Computed values

wurtzite InN, silicon at the nitrogen position (Si_N)
functional: DD-RSH-CAM
remark: this charge state isn't settled
shortest Si–N bond length, q = +5: 1.70 Å
displacement of Si from the lattice site in charge state +5: 2.68 Å
shortest Si–N bond length, q = +4: 1.74 Å
displacement of Si from the lattice site in charge state +4: 3.08 Å